First-principles data

We ran a fit to the RPA's screening (on r2SCAN's bands) on BaMg(TeO3)2 (R-3) and found that its inverse screening length is 1.33 Å⁻¹.
When ordered In0.5Ga0.25Al0.25Se (P3m1, #156) is calculated with a fit to the RPA's screening (on r2SCAN's bands), the inverse screening length is 1.16 Å⁻¹.
We ran a fit to the RPA's screening (on r2SCAN's bands) on Cs2Te3 (Cmc21, #36) and found that its inverse screening length is 1.06 Å⁻¹.
We ran a fit to the RPA's screening (on r2SCAN's bands) on HgAl2SiAs4 (I-42m, #121) and found that its inverse screening length is 1.19 Å⁻¹.
When 2H-aluminum monophosphide is calculated with a fit to the RPA's screening (on r2SCAN's bands), the inverse screening length is 1.21 Å⁻¹.
When Bi4As4O11S (Pc) is calculated with a fit to the RPA's screening (on r2SCAN's bands), the inverse screening length is 1.29 Å⁻¹.
We ran a fit to the RPA's screening (on r2SCAN's bands) on BiAsO3 (P21/c, #14) and found that its inverse screening length is 1.32 Å⁻¹.
We ran a fit to the RPA's screening (on r2SCAN's bands) on wurtzite aluminium antimonide and found that its inverse screening length is 1.13 Å⁻¹.
We ran a fit to the RPA's screening (on r2SCAN's bands) on fülöppite Pb3Sb8S15 and found that its inverse screening length is 1.21 Å⁻¹.
We ran a fit to the RPA's screening (on r2SCAN's bands) on cristobalite-like germanium(IV) selenide (I-42d, #122) and found that its inverse screening length is 1.18 Å⁻¹.
We ran a fit to the RPA's screening (on r2SCAN's bands) on Au2HgAsP (Cmc21, #36) and found that its inverse screening length is 1.26 Å⁻¹.
We ran a fit to the RPA's screening (on r2SCAN's bands) on silicon monoselenide (Cmc21, #36) and found that its inverse screening length is 1.19 Å⁻¹.
When LiAl2AsS2 (I-4m2) is calculated with a fit to the RPA's screening (on r2SCAN's bands), the inverse screening length is 1.20 Å⁻¹.
When Hg2GeSe4 (Pc) is calculated with a fit to the RPA's screening (on r2SCAN's bands), the inverse screening length is 1.20 Å⁻¹.
When BiCd2BF4 (I-4, #82) is calculated with a fit to the RPA's screening (on r2SCAN's bands), the inverse screening length is 0.99 Å⁻¹.